Simulation summary

r2SCAN meta-GGA predicts that an O atom (bonded to 1 In, 1 Ga and 1 Zn; to 2 In, 1 Ga and 1 Zn without the defect; 3.02 Å from the defect) at an O vacancy (charge +2; the missing O was bonded to 3 Ga; nearest metals Ga at 2.5 Å, Ga at 2.7 Å, Ga at 3.3 Å, Zn at 3.3 Å and Zn at 3.4 Å) in amorphous mixed oxide of indium, gallium and zinc in the atomic proportions 1:2:1 (remark: not checked against measurements; a learned potential made the glass; includes a lasting rearrangement of the glass; without the cell's charged background, about 0.2 eV higher per unit of positive charge; with the core hole its sign may differ) has a ΔEB(O 1s, initial state) with respect to the pristine-film O average of 0.61 eV and an initial-state ΔBE(O 1s) vs. the same atom without the defect of 0.20 eV. harmonic transition-state theory on RPBE//rev-vdW-DF2 predicts that the *AlH(N(CH3)2) → *Al(N(CH3)2) + *H step on molybdenum (110) (remark: a bond is so stretched that an adsorbate may be little more than its pieces) has a log10(kf/s⁻¹) at 200 °C of 13.0, a log10(kf/s⁻¹) at 300 °C of 13.0 and a log10(kf/s⁻¹) at 400 °C of 13.0. HSE06 hybrid DFT predicts that As on Si's site in β-Si3N4 [P63/m] (charge 0, spin 1/2, about Cs symmetry, nucleus: Si with 4 N at 1.72 to 1.74 Å, 5.87 Å from the atom with the most spin, mean of 2 alike) (remark: this charge is never the stable one) has a Voronoi atomic spin population ρ of 0.004 electrons, a PAW-sphere s spin population of the atom of 0.001 electrons and a p-projected spin magnetization within the atom's PAW sphere of 0.002 electrons. transition-state theory on optB88-vdW//r²SCAN+rVV10 gives the reaction O-H* + Ru(tmm)(CO)3 → O-Ru(CO)3(tmm·H)* (Ru(tmm)(CO)3 = tricarbonyl(trimethylenemethane)ruthenium) at a full inhibitor layer of trimethoxy(phenyl)silane (bound by SiPh(OMe)3 + H* → SiC8H11O2* + CH4O; 2.1 per nm²) on amorphous SiO2 with 4.1 OH per nm² (1.45 nm² cell, gas at 10 Pa) (remark: not checked against measurements; one patch of a glass that a learned potential made; the product can fall back, so it assumes a further step that takes 1 s; the slab has a lower form; with estimated vibrations) a log10 of the site-normalized net reaction rate in s⁻¹ at 150 °C, with competing channels neglected of -13.8, a log10 of the site-normalized net reaction rate in s⁻¹ at 250 °C, with competing channels neglected of -13.9 and a log10 of the site-normalized net reaction rate in s⁻¹ at 350 °C, with competing channels neglected of -14.0. detailed balance with unit sticking on optB88-vdW//rev-vdW-DF2 gives Al(CH3CH(CH2)CH3)2(EtCp) adsorbed on Al/Ir-terminated IrAl(110) (remark: the same calculation in rev-vdW-DF2 missed its lab check on binding energies) a log₁₀ of the desorption rate coefficient in s⁻¹ at 200 °C of -11.5, a log₁₀ of the desorption rate coefficient in s⁻¹ at 300 °C of -5.7 and a log₁₀ of the desorption rate coefficient in s⁻¹ at 400 °C of -1.7. PBEsol on HSE06 geometries gives Mn at the Ga position (Mn(Ga)) in InGaZnO4 [P2/m, no. 10] (Ga and Zn ordered in rows, charge 0, spin 2, about Cs symmetry, nucleus: Zn with 4 O at 1.97 to 2.03 Å, 3.13 Å from the atom with the most spin, mean of 2 alike) a ⁶⁷Zn quadrupolar coupling constant CQ of 8.88 MHz and a Voronoi atomic spin population ρ of 0.004 electrons. PBE0-D3(BJ)//ωB97X-D3(BJ) gives the reactant complex (RC) for MoOCl4 + B(OH)(OSiH3)2 → MoO(OB(OSiH3)2)Cl3 + HCl in the gas phase (singlet; second reactant: a molecular model of boron's hydroxyl; surface modeled: silica) (remark: not checked against measurements) an enthalpy at 298 K with respect to the infinitely separated reactants of -43.5 kJ mol⁻¹. r²SCAN+rVV10//rev-vdW-DF2 predicts that the reaction Ir(cyclo[CCH2CH2CHCHCH2CH2CH])(Cp)* → Ir(Cp)* + cyclo[CCH2CH2CHCHCH2CH2CH]* on Ir(111) (remark: the same calculation in rev-vdW-DF2 missed its lab check; no saddle was found on the path) has a top of the proposed energy profile, referenced to the adsorbed reactant of 1.49 eV. LAK on r²SCAN geometries gives an O atom (bonded to 2 In and 2 Zn at 1.98 to 2.22 Å) in amorphous mixed oxide of indium, gallium and zinc in the atomic proportions 4:2:3 (defect-free, melt-quenched sample 2) (remark: such values missed their lab check; a learned potential made the glass) a ¹⁷O quadrupolar coupling constant C_Q of 1.33 MHz. HSE06 hybrid DFT predicts that molecular O2 at an interstitial site in a-Ga-Zn-O (Ga:Zn atomic ratio 1:2) (site by a void, relaxed structure for q = 0: triplet O2, r(O–Zn) = 2.48 Å at one end, no O–metal bond at the other) (remark: a learned potential made the glass; not checked against measurements, and a related check on crystals missed; one site in one model; includes a lasting rearrangement of the glass) has a (0/2−) charge transition level below the CBM of 0.71 eV, a (0/−) charge transition level below the CBM of 0.73 eV and a (−/2−) charge transition level below the CBM of 0.68 eV. DD-r²SCAN predicts that S at the Si position (S(Si)) in 4H-SiC [P63mc, no. 186] (at the k site of Si, total magnetic moment 0 μ_B for q = +2 and 1 μ_B for q = +1) (remark: the same atoms are lower as another defect; such values missed their lab check) has a spectral width of the emission at T = 0 K (h⁺ capture, initial q = +1) of 0.50 eV. PBEsol + Boltzmann transport with a constant relaxation time predicts that L21 Cu2ZrIn (r2SCAN lattice parameters and atomic positions) (remark: the same calculation in r2SCAN missed its lab check on Hall coefficients for a constant mean free path) has an ordinary RH at 295 K (low-field limit, negative if electron-like) of -2.44 ×10⁻¹⁰ m³/C. ωB97M-V//ωB97X-D3(BJ) predicts that gaseous Mo(SiH3)I3 has a spin multiplicity of the ground state of 3. ωB97M-V//ωB97X-D3(BJ) predicts that gaseous TaOI2 (name: diiodooxotantalum) (remark: a ground state's spin is unsure) has a Ta 5d weight in the excess-electron MO of the relaxed anion of 80 %, an I 5p weight in the excess-electron MO of the relaxed anion of 16 %, a residual weight of the relaxed anion's extra-electron orbital after projecting out the occupied free-atom shells of 4 % and an rms radius of the added electron's orbital at the anion equilibrium geometry of 1.8 angstrom. r²SCAN+rVV10 predicts that the reaction [C2H5S]* + MoO2Cl2 → Cl* + [C2H5S]MoO2Cl at a full inhibitor layer of ethanethiol (bound by EtSH + OH* → C2H5S* + H2O; 4.5 per nm²), less one molecule per cell, on amorphous Al2O3 with 7.2 OH per 100 Å² of surface (1.11 nm² surface unit cell) (remark: one patch of a glass that a learned potential made; the slab has a lower form) has a d(Mo–S) of the reacting pair at the TS of 2.37 angstrom, a d(Cl–Al) of the reacting pair at the TS of 2.32 angstrom, a d(Mo–Cl) of the reacting pair at the TS of 2.69 angstrom and a d(S–Al) of the reacting pair at the TS of 2.86 angstrom. DFT-LDA gives the Sr2TiO4 member of the Ruddlesden-Popper homologous series (biaxially strained (001) film, ε = +1%, space group I4/mmm) (remark: not checked against measurements) a total-energy difference (strained minus stress-free cell) of 17.0 meV per formula unit and an average biaxial stress (+ tensile, − compressive) of 2.9 GPa. r²SCAN+rVV10 predicts that the etch reaction LaF3(s) + Hdmae(g) → LaF2(dmae)(g) + HF(g) (dmae = 2-dimethylaminoethoxide) of bulk solid phase of LaF3 [P-3c1] has an overall ΔE per removed atom of 4.57 eV. CCSD(T)//ωB97X-D3(BJ) predicts that the gas-phase dissociative electron attachment e⁻ + AuMe(C2H4) → Au(C2H4)⁻ (as loosely held pieces) + CH3 (remark: not checked against measurements) has a thermodynamic energy threshold E_thr at 0 K of 1.33 eV. r²SCAN with HSE06 band edges predicts that the Ar interstitial (Ar(i)) in ferroelectric orthorhombic HfO2 (μi = μi(pure element) for every species) (remark: a lower state may be missing; not checked against measurements) has a defect formation energy E^f for a mid-gap Fermi level of 7.38 eV and a ground-state defect charge for EF − EV = Eg/2 of 0.00 e. rev-vdW-DF2 gives SiBr3Cl adspecies on the Si termination of NbSi2(10-12) (remark: this method missed its lab check on binding energies) a ΔG of adsorption at 200 °C and a pressure of 10 Pa, harmonic adsorbate model of 0.81 eV, a ΔG of adsorption at 300 °C and a pressure of 10 Pa, harmonic adsorbate model of 1.07 eV and a ΔG of adsorption at 400 °C and a pressure of 10 Pa, harmonic adsorbate model of 1.32 eV. CCSD(T)//ωB97X-D3(BJ) predicts that the gas-phase dissociation GaH2Et → GaH2 + C2H5 (remark: not checked against measurements) has a bond dissociation energy D_0 of 3.05 eV. HSE06-D3(BJ)//r²SCAN+rVV10 predicts that the etch step (*Si)SiF3 + F(g) → *Si• + SiF4(g) (F• breaking the last Si-Si back bond; once the site has reacted with 2 F2) on Si(110) with every top Si atom bearing a single F (surface unit cell of 1.25 nm²) (remark: this method missed its lab check on barriers; no saddle was found; semilocal DFT tends to lower or remove radicals' barriers) has a max_(i<j) (Ej − Ei) along the reaction path, including desorption of 0.26 eV. harmonic transition-state theory on RPBE//rev-vdW-DF2 gives the dissociation of adsorbed RuO(OH) into adsorbed RuO2 and H on Ru(10-15) a log10(kf/s⁻¹) at 200 °C of 5.9, a log10(kf/s⁻¹) at 300 °C of 7.2, a log10(kf/s⁻¹) at 400 °C of 8.1 and a log10 of the reverse rate constant in s⁻¹ at 300 °C, per site at unit coverages of 3.9. harmonic transition-state theory on optB88-vdW//rev-vdW-DF2 gives Al(N(CH3)2)Br* decomposition to Al(N(CH3)2)* + Br* on the aluminum-terminated (110) surface of Al3Ti (remark: the same calculation in rev-vdW-DF2 missed its lab check on barriers) a log10(kf/s⁻¹) at 200 °C of 4.1, a log10(kf/s⁻¹) at 300 °C of 5.8, a log10(kf/s⁻¹) at 400 °C of 7.0 and a log10 of the reverse rate constant in s⁻¹ at 300 °C, per site at unit coverages of 13.1. transition-state theory on optB88-vdW//r²SCAN+rVV10 (no better than guessing on published processes) gives the initial uptake of tricarbonyl(trimethylenemethane)ruthenium after the inhibitor (dimethylamino)trimethylsilane (100 Pa; a layer with a one-molecule gap in each cell wherever it stays) on TiN(111) with a monolayer of O occupying the next N sites and an H:O ratio of 1:3 in that layer, versus amorphous SiO2 with 4.1 OH per nm² (precursor gas at 10 Pa) (remark: r2SCAN+rVV10 missed its lab check on sticking probabilities; first steps on ideal surfaces, not a film's selectivity; one patch of a glass that a learned potential made; the limits are for a further step that takes 1 s or no time; the reference surface relaxed to a lower form; the slab has a lower form; this approach missed its lab check on selectivity; uptake on SiO2 is rough; uptake on oxidised TiN is rough) a log₁₀ of uptake rate on oxidized TiN over SiO2 (lower limit, 250 °C) of 2.5 and an upper limit of the base-10 logarithm of the uptake rate on oxidised TiN relative to SiO2 at 250 °C of 4.6. PBE0-D3(BJ)//ωB97X-D3(BJ) predicts that the unimolecular decomposition of SiBr3(g) to SiBr2(g) and Br(g) (remark: not checked against measurements) has a bond dissociation energy D_0 of 2.36 eV. HSE06 on r²SCAN geometries gives an O atom (bonded to 1 In, 2 Ga and 1 Zn at 1.85 to 2.24 Å) in amorphous mixed oxide of indium, gallium and zinc in the atomic proportions 2:1:1 (defect-free, melt-quenched sample 2) (remark: such values missed their lab check; a learned potential made the glass) a ¹⁷O quadrupolar coupling constant C_Q of 2.89 MHz. ωB97M-V/SMD//B3LYP-D4 gives the second transition state in the aqueous oxidation of the Si-Si bond of SiH(SiH3)2-SiH3 (a cluster model of silicon) by H2O2 (3 further explicit waters, etchant at 1 mol/L, multistep oxidation; at this point: Si-O forms, Si-Si breaks, O-O breaks and H transfer) a WBI of the Si–Si bond to the leaving group of 0.73, an IAO partial charge of the central Si of -0.01 e, an IAO atomic charge on the departing Si atom of 0.64 e and a Wiberg index for the partially formed Si-O bond of 0.15. ωB97M-V/SMD//B3LYP-D4 predicts that the aqueous cleavage of the Si-H bond of Si(OSiH3)3-H (a cluster model of silicon's native oxide) by F⁻ (3 extra explicit H2O, [etchant] = 1 M, associative pathway) (remark: this method missed its lab check) has a Gibbs free energy of activation ΔG‡ at 25 °C for the greatest climb from the reactants or any previously reached minimum of 78.9 kJ mol⁻¹, a common logarithm of the transition-state theory (TST) rate per bond per second in 1 molar etchant at 25 °C of -1.0 and a base-10 logarithm of the second-order rate constant per bond in L/(mol·s) from the Eyring equation at 25 °C and infinite dilution of -1.0. a collision-limit estimate on ωB97M-V//PBE0-D3(BJ) predicts that the gas-phase reaction PbBr2 → PbBr + Br (remark: not checked against measurements; spin-orbit coupling is treated only roughly) has a common logarithm of an upper bound on the high-pressure-limit rate constant in s⁻¹ at 200 °C of -13.4, a common logarithm of an upper bound on the high-pressure-limit rate constant in s⁻¹ at 300 °C of -8.4 and a common logarithm of an upper bound on the high-pressure-limit rate constant in s⁻¹ at 400 °C of -4.8. ωB97M-V//ωB97X-D3(BJ) gives the unimolecular decomposition InClBr2⁻ → Cl + InBr2⁻ in vacuum (remark: not checked against measurements) a ΔE of dissociation at 0 K of 2.79 eV. ωB97X-D3(BJ) predicts that the transition state of the gas-phase protolysis Ni(CH2CHCH2)Cp + HI → NiCpI + CH3CHCH2 (triplet path) has a Ni···C separation in the bond undergoing cleavage of 2.09 angstrom, a Mayer bond order of the breaking Ni–C bond of 1.47, a H···I separation in the bond undergoing cleavage of 1.61 angstrom, a Mayer bond order of the breaking H–I bond of 0.94, an incipient Ni–I bond distance of 3.26 angstrom and a Mayer bond order of the forming Ni-I bond of 0.15.